At the r2SCAN ΔSCF level, a Ga atom (neighbours O at 1.88, 1.88, 1.92 and 2.05 Å; H at 1.68 Å; nearest metal Zn at 3.12 Å; 1.68 Å from the defect) at an O vacancy with one H 2.3 Å away (charge -1; as H on metal; the missing O was bonded to 2 In and 2 Zn; the metals nearest to the vacant site are Zn at 1.6 Å, In at 1.8 Å, Zn at 1.9 Å, In at 2.3 Å and Ga at 3.4 Å) in a-InGaZnO4 cooled at a rate of 270 × 10¹² K/s (remark: not checked against measurements; a learned potential made the glass; it may ionize in a larger cell; metals trap two of the electrons, and in HSE06 such forms are almost never as stable as charge +1; without the cell's charged background, about 0.2 eV higher per unit of positive charge) shows a core-level Ga 2p binding-energy shift (relative to its element's mean in the defect-free film) of -0.37 eV.
According to r2SCAN+rVV10, the reaction O-H* + Ti(OMe)4 → O-Ti(OMe)3* + MeOH (first ligand exchange) on hydroxylated anatase TiO2(001), with 4.7 terminal OH per nm² (1.28 nm² cell) (remark: this method missed its lab check on barriers; a higher saddle may lie on the way) has an activation barrier (from the adsorbed state) of 0.88 eV, a transition-state energy (relative to the separated reactants) of -1.46 eV, a reverse barrier (from the adsorbed products) of 0.10 eV and an overall barrier (largest rise from any state to a later one, desorption included) of 1.21 eV.
According to r2SCAN on HSE06 geometries, the zirconium-tin pair (Zr_Si–Sn_Si) in quartz (SiO2) (P3221, trigonal) (charge +1, spin 1/2, about C1 symmetry, nucleus: Si with 4 O at 1.60 to 1.61 Å, 3.38 Å from the atom with the most spin) (remark: the isotropic part lacks core polarization) has an isotropic ²⁹Si hyperfine coupling a of 1.76 MHz and an axial ²⁹Si hyperfine coupling b (A∥ = a + 2b) of -0.38 MHz.
At the HSE06 on r2SCAN geometries level, an In atom (neighbours O at 2.06, 2.10 and 2.10 Å; H at 1.68 Å; nearest metal Ga at 3.39 Å; 1.68 Å from the defect) at interstitial H (charge -1; as H on metal; nearest metals In at 1.7 Å, Ga at 2.7 Å, In at 2.8 Å, Ga at 2.8 Å and Ga at 3.4 Å) in a-InGaO (In:Ga = 1:1) (remark: such values missed their lab check, which had only other elements; a learned potential made the glass; usually not the lowest form at this charge) shows a quadrupole coupling C_Q of ¹¹⁵In of -467 MHz and a field-gradient asymmetry η of 0.19.
At the r2SCAN ΔSCF on r2SCAN+rVV10 geometries level, a Si atom (bonded to 4 I, and to O of the surface) of intact adsorbed SiI4 on Ru(0001) surface with a 1/4 ML p(2×2) oxygen adlayer in hcp hollow sites (at a coverage of 0.99/nm²) (remark: its lab check passed, but had no case like this; at best metastable, as a reacted form is lower) shows a core-level Si 2p3/2 binding energy (from the Fermi level, calibrated to one measured line) of 101.32 eV.
According to HSE06 at r2SCAN's lattice, Si on Al's site next to interstitial H in theta-Al2O3 (C2/m) (charge 0, C1 symmetry) has a bond length Si-H (at the defect) of 1.504 Å.
According to LAK on r2SCAN geometries, an O atom (bonded to 3 Ga; 2.89 Å from the defect) (the higher in coupling of 2 such) at interstitial H (charge -1; as a hydroxyl; nearest metals Ga at 2.3 Å, Zn at 2.4 Å, Ga at 2.6 Å, Ga at 3.1 Å and Zn at 3.2 Å) in amorphous Ga-Zn oxide (Ga:Zn = 5:1) (remark: such values missed their lab check; a learned potential made the glass; metals trap two of the electrons) has a quadrupole coupling C_Q of ¹⁷O of 5.38 MHz.
At the r2SCAN molecular dynamics level, one impact of a neutral 25 eV Ar atom on hydroxylated monoclinic HfO2(001), with 7.6 bridging OH per nm², after adding 7.6 HF per nm² (incident along the normal, aimed at a point 0.1 Å from the highest Hf atom, on a line that passes 0.70 Å from F at the top and 1.99 Å from H at the top, slab at 0 K) (remark: not checked against measurements; a longer run might end differently; one trajectory, not a mean) shows a number of the slab's bonds left broken (between the atoms that remain, after relaxing) of 1 and a number of new bonds in the slab (between the atoms that remain, after relaxing) of 0.00.
At the r2SCAN level, the Σ7(321)[-111] symmetric tilt GB of CsCl-type RuAl with Co replacing Al (GB solute coverage = 1.0 atoms nm⁻²) (remark: not checked against measurements) shows a segregation energy from the same sort of site in bulk RuAl (negative if bound) (most stable site) of -0.22 eV.
According to ωB97M-V on a saddle from the learned potential OrbMol-v2, the gas-phase ligand exchange TiH(N(CH3)2)2Cl + SiH4 → TiH2(N(CH3)2)2 + SiH3Cl (remark: not checked against measurements; DFT didn't confirm this saddle) has a transition-state electronic energy relative to the separated reactants (singlet path, step 2 of 2) of 103.8 kJ/mol.
At the r2SCAN on r2SCAN+rVV10 geometries level, a C atom (in C4H10Ga; bonded to 3 H and C; 3.0 Å above the adsorbate-free surface's top heavy atom) of reacted GaEt3 (split into C4H10Ga (on O) and C2H5 (on Ga)) on clean β-Ga2O3(010) slab (at a coverage of 0.73/nm²) (remark: the surface is metastable, as it has a lower form; other products may be lower) shows a Bader charge of C (ground state) of 0.04 e, a Bader charge of C (with the core hole, counting its charge) of -1.11 e and an adsorbate's gain of Bader electrons with the core hole (which overstates the charge transfer) of 0.15.
At the ωB97M-V//ωB97X-D3(BJ) level, the gas-phase dissociation SbCl3(PMe3)⁻ → SbCl2(PMe3) + Cl⁻ (remark: not checked against measurements) shows a dissociation energy at 0 K of 1.22 eV.
According to r2SCAN, Fe in solid solution in Zr (P63/mmc, hexagonal) (remark: this method missed its lab check on differences between solutes) has an equilibrium activation energy of diffusion by vacancies, from its most stable site of 3.12 eV.
According to HSE06, a Si vacancy defect near the (001) Si/HfO2 interface (0.3 Å into the Si from interface 2, the lower (001) face of Si against HfO2, at a site bonded to 2 O + 2 Si) (remark: one site in one model) has a net spin moment (charge state 0) of 0.00 μB and a shortest distance across the vacancy, O-Si (charge state 0) of 1.65 Å.
At the binary-encounter-Bethe (BEB) theory on Hartree-Fock orbitals with an ωB97M-V threshold level, gaseous MoCp(allyl) (name: (allyl)(cyclopentadienyl)molybdenum) (remark: not checked against measurements; a ground state's spin is unsure) shows an electron-impact ionization rate coefficient (Maxwellian electrons, kT = 2 eV) of 1.7e-15 m³/s.
According to r2SCAN+rVV10//rev-vdW-DF2, solid Fe(C7H9O2)3 (C7H9O2 has SMILES CC(=O)C1=C([O-])CCC1) (molecular solid in P21/c, primitive cell of 4 formula units, assumed to pack like the corresponding aluminum compound) (remark: the same calculation in rev-vdW-DF2 missed its lab check on differences between like compounds) has a static sublimation energy (no vibrations) of 199.7 kJ/mol and a sublimation enthalpy at 298 K (estimated as the static energy minus 2RT) of 194.7 kJ/mol.
At the ωB97X-D3(BJ) level, the gas-phase protolysis Pt(CH3)3Cp + HCOOH → Pt(HCOO)(CH3)2Cp + CH4 shows a reaction entropy at 298 K and 1 bar of -46.0 J/(mol K).
At the rev-vdW-DF2 level, H adatom on Si-terminated TaSi2(10-12) at an Si precoverage of 11.8 nm⁻² (lateral cell area: 1.53 nm²) (remark: this method missed its lab check on clean surfaces) shows a formation energy (against H2(g)) of -0.59 eV and a change in adsorption energy from the clean surface (positive if weaker) of -0.23 eV.
At the PBEsol on rescaled r2SCAN geometries level, an unsupported 0.71-nm-thick nanosheet with (111) faces, made of Au (Fm-3m, cubic) (3 layers of atoms, upper face decorated with ordered oxygen adatoms at an areal density of 6.8 nm⁻²) (remark: this method missed its lab check on elements' work functions; partly reconstructed from the ideal cut) shows a work function (mean of the top and bottom faces) of 5.74 eV.
At the DD-PBE0 on HSE06 geometries level, tungsten in an interstitial position in GaAs (charge +2, spin 1, about C3v symmetry, nucleus: As with 4 Ga at 2.46 to 2.55 Å and 1 W at 2.85 Å, 2.85 Å from the atom with the most spin, mean of 3 alike) (remark: the isotropic part lacks core polarization) shows an isotropic ⁷⁵As hyperfine coupling a of -3.01 MHz and an axial ⁷⁵As hyperfine coupling b (A∥ = a + 2b) of 6.44 MHz.
According to r2SCAN+rVV10, the band of the symmetric N-H stretch of weakly hydrogen-bonded NH2 bonded to Hf and Si (one mode per cell) at the reacting site after the step N-H* + Hf(NMe2)4 → N-Hf(NMe2)3* + HNMe2 on β-Si3N4(0001) functionalized with NH2 at 6.0/nm² and NH at 6.0/nm² (A_cell = 1.5 nm²) (remark: not checked against measurements; the product may have lower forms) has an infrared intensity (per cell, field normal to the surface) of 0.0 km/mol.
At the PBEsol level, Se-substituted polar orthorhombic ZrO2 (Pca2_1) with Se on 3.12% of the anion sites (cell and ions relaxed to zero stress, Zr32O62Se2 cell, single-domain state, 1 along the long axis, 3 along P measured from the fluorite phase) (remark: not checked against measurements) shows an elastic constant C11 of 342 GPa, an elastic constant C22 of 316 GPa, an elastic constant C33 of 316 GPa, an elastic constant C23 of 118 GPa, an elastic constant C13 of 108 GPa and an elastic constant C12 of 160 GPa.
According to RPBE on r2SCAN geometries, iron on the zirconium site in ZrSi2 (Cmcm, orthorhombic) (remark: not checked against measurements; may not be converged with the cell's size) has a solution energy (against bulk Fe and bulk Zr) of 3.09 eV.
According to PBE0-D3(BJ)//ωB97X-D3(BJ), the TiCl3(hmds) + e⁻ → TiCl3⁻ + hmds DEA channel in the gas phase (hmds: bis(trimethylsilyl)amido) (remark: not checked against measurements) has a thermochemical threshold energy at 0 K of 1.64 eV.